DFT results

According to PBEsol, LaY3Se6 (Fdd2) has a formation energy of -1.89 eV per atom. At the r²SCAN+SOC level, the hafnium carbide Hf3C (Immm) shows a volume of 18.2 Å³ per atom. According to PBEsol, VGaO3 (R-3) (remark: doubtful: the cell is unstable against strain in DFT) has an elastic constant C11 of -91.62 GPa, an elastic constant C12 of 615.2 GPa, an elastic constant C13 of 166.7 GPa, an elastic constant C33 of 333.0 GPa and an elastic constant C44 of -77.27 GPa. At the PET-MAD-S 1.6 (machine-learned potential) level, Sn2CGe (P63mc) shows a lowest optical phonon at the zone centre (negative if imaginary) of 38.20 cm⁻¹. At the PBEsol level, the calcium iron oxide Ca2FeO3 (Immm) (with the lattice vectors of Sr2FeO3) shows a density of states within about 0.2 eV of the Fermi level of 0.520 states/eV per atom and a spin polarisation near the Fermi level of -80.27 %. At the r²SCAN level, half-Heusler TiPtGe (F-43m) (at p = 3 GPa) shows a lowest optical phonon at the zone centre (negative if imaginary) of 203.8 cm⁻¹, a mean lattice thermal conductivity at 300 K of 30.27 W/(m K) and a mean lattice thermal conductivity at 300 K with a single isotope of each element of 31.27 W/(m K). At the PBEsol level, the Sr-La-Ga compound SrLaGa4 (I-4m2) shows a formation energy of -0.58 eV per atom. At the OFR2 level, the strontium ruthenium germanide SrRuGe3 (I4mm) shows a volume of 20.0 Å³ per atom.